DFT results

The band of the C-C stretch of CH bonded to two C and Ru (mixed with the bend of CH bonded to two C and Ru; the higher in wavenumber of 2 such; 2 modes per cell) at the reacting site after the step Si-H* + RuCp2 → Si-Ru(C5H5)* + CpH on Si(100)-(2×1):H with one H bonded to each Si of every dimer (1.2 nm² per periodic cell) was studied in r2SCAN+rVV10 (remark: the product may have lower forms), where its average length of the bonds undergoing the stretching vibration equals 1.431 Å, its Cartesian force constant of the bonded pair projected onto the bond axis equals 27.5 eV/Å² and its contribution of the assigned motion to the band equals 79 %.